Computed values

r2SCAN+rVV10 run on a free-standing (011) film of 8 cation layers cut from monoclinic (P21/c) Hf0.5Zr0.5O2, Hf and Zr in alternate planes, with 3 HCl taken up on each face per 38 Å² cell (remark: not checked against measurements; some molecules are loosely bound and turn easily; sensitive to the arrangement of H) finished: average Bader charge on the cations of cation plane 1, counting from the surface of higher vacuum energy = 2.62 e, average Bader charge on the cations of cation plane 2, counting from the surface of higher vacuum energy = 2.67 e, average Bader charge on the cations of cation plane 3, counting from the surface of higher vacuum energy = 2.66 e, average Bader charge on the cations of cation plane 4, counting from the surface of higher vacuum energy = 2.66 e, average Bader charge on the cations of cation plane 5, counting from the surface of higher vacuum energy = 2.66 e, average Bader charge on the cations of cation plane 6, counting from the surface of higher vacuum energy = 2.66 e
r2SCAN+rVV10 run on a free-standing (211) film of 5 cation layers cut from antipolar orthorhombic (Pbca) ZrO2, indexed on a 10.1 × 5.3 × 5.1 Å cell, with 4 × (O replaced by NH) on each face per 91 Å² cell (remark: not checked against measurements) finished: mean Bader charge of the cations in cation layer 1, counted inward from the surface and averaged over the two faces = 2.60 e, mean Bader charge of the cations in cation layer 2, counted inward from the surface and averaged over the two faces = 2.68 e, mean Bader charge of the cations in cation layer 3, counted inward from the surface and averaged over the two faces = 2.68 e